First-principles data

Q: What does r2SCAN give for ScCrFeSi2 (space group #119)?
A: The volume is 14.7 Å³/atom.